Computed values

ferroelectric orthorhombic HfO₂, W substituting for Hf, charge +1, spin 1/2, about C1 symmetry, nucleus: O with 1 W at 1.93 Å and 2 Hf at 2.21 to 2.22 Å, 1.93 Å from the atom with the most spin by PBEsol on HSE06 geometries (remark: the electron may be partly the host's own) => isotropic part of the ¹⁷O hyperfine tensor 1.90 MHz, uniaxial hyperfine constant b of the oxygen-17 nucleus (A∥ = a + 2b) -9.16 MHz, ¹⁷O CQ 3.67 MHz, Voronoi atomic spin population ρ 0.068 electrons